Calculated properties

MoCuAl (Fmmm) by SevenNet-0 (machine-learned potential) (remark: doubtful: it relaxed to a cell whose proportions differ from the given one's by over 8%) -> formation energy -0.1 eV/atom
Pb₂OSe (I4̄2d) by PET-OMat-S (machine-learned potential) (remark: doubtful: it relaxed to a cell whose proportions differ from the given one's by over 8%) -> volume 29 A^3/atom
ordered Pd₂Ag₂Al₀.₅Ga₀.₅ (Cmmm) by HSE -> calculated band gap 0.0 eV
ZrVGa (I4/mmm) by GGA-PBEsol -> volume 17 A^3/atom
BeZnCd₂S₄ (P4̄2m) by r²SCAN -> ρ_calc 4.274 g/cm3, mean distance to the closest neighbouring atom 2.273 angstrom, a-axis lattice constant 5.430 angstrom, lattice constant c 5.633 angstrom, mean separation ⟨d⟩ between cadmium and its 4 closest neighbors 2.521 angstrom, mean separation ⟨d⟩ between zinc and its 4 closest neighbors 2.358 angstrom
NaAlSbH (P6₃mc), cell parameters taken from NaAlAsH by WC -> calculated band gap 0.9 eV
ordered Ga₀.₈Al₀.₂P (I4̄m2) by optB88-vdW -> hole effective mass (harmonic mean over directions) 0.219 m_e
MgBeAsH (P3m1) by r²SCAN -> volume 13 A^3/atom
ordered Cs₂AuP₀.₅As₀.₅ (Amm2) by HSE -> calculated direct gap E_g,dir 1.546 eV
chalcopyrite CdSiAs2 (I-42d) by HISS -> volume 24 A^3/atom
MgNb₂S₆ (C2/m), cell parameters taken from MgV₂S₆ by B1WC -> calculated direct gap E_g,dir 2.226 eV
ordered ZnS₀.₅Se₀.₅ (I4̄2d), -0.5% (110) biaxial strain by HSE (remark: without LO-TO splitting) -> ω_max(Γ) 310 1/cm
Rb₃TaSeTe₃ (R3m), cell parameters taken from K₃TaSeTe₃ by GGA-PBEsol -> frequency of the lowest Γ-point optical mode (negative values denote imaginary frequencies) 36.94 1/cm, ε_∞ (isotropic average) 5.430, directionally averaged long-wavelength refractive index 2.330
PdAl (P213) by LDA -> volume 14 A^3/atom
TaPd₅ (C2/m) by r²SCAN -> formation energy -0.4 eV/atom
MoNi₄ (I4/m) by GGA-PBEsol -> average DOS within approximately ±0.4 eV of the Fermi level 1.078 states/eV per atom